When a vanadium dopant on a Ti site in TiSn2S6 [P-3m1, No. 164] (1/4 substitution) is calculated with PET-OMat-S+D3(BJ) (machine-learned potential), the substitution energy is 1.85 eV. When Se_S (next to 3 Sn) in ZrSn3S8 [R-3m, No. 166] (1/16 substitution) is calculated with BLYP (remark: doubtful: it includes the strain energy of another functional's geometry), the substitution energy is 0.05 eV. When Sc substituting for Y in NaYF4 [R-3m] (1 in 4) is calculated with DFT (PBE), the substitution energy is 0.89 eV. We ran DFT (PBEsol) on S substituting for N (site 4 of 8) in GeSi2N4 [Pm] (1 in 16) (remark: doubtful: it includes the strain energy of another functional's geometry) and found that its substitution energy is 4.44 eV.